Calculations on tetragonal BaCuAlSi2 (space group I-4m2, #119) (+1.6% strain along [001], no Poisson relaxation) with HSE06 yield a density of states within about 0.2 eV of the Fermi level of 0.159 states/eV per atom, an energy relative to the unstrained cell of 1.855 meV/atom and a uniaxial stress, positive in tension of 1.841 GPa.
With MS-PBEl, we obtain for tetragonal CuAuSn (space group I4/mmm, #139) a density of states within about 0.2 eV of the Fermi level of 0.286 states/eV per atom.
Calculations on tetragonal indium bismuthide (space group P4/nmm, #129) (+2.25% shear, axes [100] and [001]) with WC (remark: doubtful) yield a density of states within about 0.2 eV of the Fermi level of 0.277 states/eV per atom.
Calculations on orthorhombic ordered W0.5Mo0.5C (space group Pmm2, #25) with PBEsol yield a density of states within about 0.2 eV of the Fermi level of 0.187 states/eV per atom and a mean Fermi velocity of 5.109 10⁵ m/s.
Calculations on La2Mn2O3S2 (space group I4/mmm) (on the lattice of La2Fe2O3S2) with WC yield a density of states within about 0.2 eV of the Fermi level of 0.357 states/eV per atom, a spin polarisation near the Fermi level of 11.94 % and a largest spin moment on one atom of 4.082 μB.
Calculations on orthorhombic TaCo5 (space group Cmmm, #65) (lattice fixed to that of TaRh5) with PBEsol yield a density of states within about 0.2 eV of the Fermi level of 1.101 states/eV per atom, a spin polarisation near the Fermi level of -63.09 % and a largest spin moment on one atom of 1.638 μB.
With SCAN+rVV10, we obtain for cubic Au2AgZn (space group Fm-3m, #225) (under an applied pressure of 16 GPa) a density of states within about 0.2 eV of the Fermi level of 0.241 states/eV per atom and a mean Fermi velocity of 14.80 10⁵ m/s.
With OFR2, we obtain for trigonal BaScCu2Ge2 (space group P-3m1, #164) (lattice fixed to that of BaYCu2Ge2) a density of states within about 0.2 eV of the Fermi level of 0.431 states/eV per atom.
With r2SCAN+SOC, we obtain for CdCo2P2 (space group I4/mmm) (-0.75% biaxial strain in the (100) plane) a density of states within about 0.2 eV of the Fermi level of 0.598 states/eV per atom, an energy relative to the unstrained cell of 1.307 meV/atom and a mean in-plane stress, positive in tension of -2.038 GPa.
With N12, we obtain for rhombohedral PtRh (space group R-3m, #166) a density of states within about 0.2 eV of the Fermi level of 1.796 states/eV per atom, a mean Fermi velocity of 4.056 10⁵ m/s, a Drude plasma energy (mean over directions) of 8.474 eV, a Drude plasma energy (in the basal plane) of 8.277 eV, a Drude plasma energy (along c) of 8.856 eV and a resistivity times mean free path, ρλ (mean over directions) of 3.541 10⁻¹⁶ Ω m².
With r2SCAN-L, we obtain for tetragonal Ru2IrNi2Al5 (space group P4mm, #99) (+3% strain along [100], no Poisson relaxation) a density of states within about 0.2 eV of the Fermi level of 0.424 states/eV per atom.
With PBEsol, we obtain for L12 PtPd3 (biaxially strained by -3% in the (001) plane) a density of states within about 0.2 eV of the Fermi level of 1.798 states/eV per atom, an energy relative to the unstrained cell of 19.12 meV/atom and a mean in-plane stress, positive in tension of -7.468 GPa.
With r2SCAN-L, we obtain for orthorhombic TaZrCN (space group Pmm2, #25) a density of states within about 0.2 eV of the Fermi level of 0.253 states/eV per atom.
With HSE06, we obtain for orthorhombic TiNb2Sn (space group Ama2, #40) a density of states within about 0.2 eV of the Fermi level of 1.095 states/eV per atom.
With MS2, we obtain for TiNb2Ru (space group F-43m) (at 9 GPa) a density of states within about 0.2 eV of the Fermi level of 0.921 states/eV per atom and a mean Fermi velocity of 4.566 10⁵ m/s.
Calculations on trigonal HfSnO (space group P3m1, #156) with r2SCAN yield a density of states within about 0.2 eV of the Fermi level of 0.261 states/eV per atom and a mean Fermi velocity of 7.904 10⁵ m/s.
Calculations on cubic Ru2Si (space group Fm-3m, #225) with r2SCAN+rVV10 yield a density of states within about 0.2 eV of the Fermi level of 1.053 states/eV per atom and a mean Fermi velocity of 5.152 10⁵ m/s.
With r2SCAN+rVV10, we obtain for monoclinic Ir2Cu2Pt (space group C2/m, #12) a density of states within about 0.2 eV of the Fermi level of 0.686 states/eV per atom.
With PBEsol, we obtain for tetragonal Cu4BP (space group P4/mmm, #123) a density of states within about 0.2 eV of the Fermi level of 0.404 states/eV per atom, a shear modulus (Hill average) of 63.53 GPa, a Young's modulus (Hill average) of 168.2 GPa, an elastic constant C11 of 232.9 GPa, an elastic constant C12 of 118.9 GPa and an elastic constant C13 of 125.5 GPa.
Calculations on Y2Ni2Te (space group P-6m2) (-2% biaxial strain in the (0001) plane) with revTPSS yield a density of states within about 0.2 eV of the Fermi level of 1.121 states/eV per atom.
With PBEsol, we obtain for tetragonal HfZr2Ru3 (space group P4/mmm, #123) (-4.5% strain along [001], no Poisson relaxation) a density of states within about 0.2 eV of the Fermi level of 0.311 states/eV per atom, an energy relative to the unstrained cell of 41.92 meV/atom and a uniaxial stress, positive in tension of -18.78 GPa.
Calculations on rhombohedral Hf2WGa3 (space group R-3m, #166) with mBEEF yield a density of states within about 0.2 eV of the Fermi level of 0.513 states/eV per atom.
Calculations on rhombohedral CuAlSn2O6 (space group R3, #146) with LDA yield a density of states within about 0.2 eV of the Fermi level of 0.717 states/eV per atom.
With TASK, we obtain for trigonal FeGa2O4 (space group P-3m1, #164) a density of states within about 0.2 eV of the Fermi level of 0.347 states/eV per atom, a spin polarisation near the Fermi level of -86.69 % and a largest spin moment on one atom of 3.896 μB.
Calculations on hexagonal HfZrCTe (space group P-6m2, #187) with rSCAN yield a density of states within about 0.2 eV of the Fermi level of 0.213 states/eV per atom.
Calculations on hexagonal Ta3ZrN4 (space group P-6m2, #187) with r2SCAN-L yield a density of states within about 0.2 eV of the Fermi level of 0.290 states/eV per atom.
Calculations on hexagonal ZrNbAs2 (space group P-6m2, #187) with PBEsol yield a density of states within about 0.2 eV of the Fermi level of 0.535 states/eV per atom, a shear modulus (Hill average) of 68.07 GPa, a Young's modulus (Hill average) of 176.4 GPa, an elastic constant C11 of 193.9 GPa, an elastic constant C12 of 101.7 GPa and an elastic constant C13 of 124.5 GPa.
With PBEsol, we obtain for RbF2 (space group I4/mmm) (+3% uniaxial strain along [100]) a density of states within about 0.2 eV of the Fermi level of 1.232 states/eV per atom, a mean Fermi velocity of 1.543 10⁵ m/s, an energy relative to the unstrained cell of 1.266 meV/atom and a uniaxial stress, positive in tension of 0.811 GPa.
With LDA, we obtain for hexagonal ScZrNi4Ga2 (space group P-6m2, #187) a density of states within about 0.2 eV of the Fermi level of 0.700 states/eV per atom.
With r2SCAN, we obtain for trigonal TiMoSi2C4 (space group P3m1, #156) (under an applied pressure of 4 GPa) a density of states within about 0.2 eV of the Fermi level of 0.222 states/eV per atom.
With LDA (VWN), we obtain for orthorhombic PdInSb (space group Fmmm, #69) (lattice fixed to that of AgInSb) a density of states within about 0.2 eV of the Fermi level of 0.446 states/eV per atom.
Calculations on rhombohedral Pb2GeSi2 (space group R-3m, #166) (lattice fixed to that of Sn2GeSi2) with PBEsol (remark: doubtful: a control may not isolate what it is meant to, or may not be quite as described) yield a density of states within about 0.2 eV of the Fermi level of 0.328 states/eV per atom.